Simulation summary

When chromium osmium gallium carbide (Cr<sub>4</sub>OsGaC<sub>2</sub>) [P-6m2, No. 187] (anion: C) is calculated with r2SCAN, the hydrolysis energy (forming CH<sub>4</sub>) is -1.91 eV per H₂O.